Simulation summary

compound & system & theory & remark & result \\
\hline
Re at the Σ13 (431)[-111] symmetric tilt grain boundary in bcc Mo & one solute atom per 1.01 nm² & r2SCAN meta-GGA & not checked against measurements & surface segregation energy from a substitutional site in bulk Mo, solute left at its as-cleaved site (negative if bound) 0.04 eV \\
sulfur at the coincidence-lattice interface between the (110) face of Mo and the (0001) face of Ru & areal solute density 1/1.05 nm⁻², commensurate 15:16 surface cells, θ = 24.7°, ε(Ru) = 3%, 0.9% & r2SCAN meta-GGA & not checked against measurements; an idealized interface, with no sites tried inside the Ru & free-surface segregation energy of a substitutional solute in molybdenum, segregated to the Mo fracture surface (negative if bound) -4.64 eV \\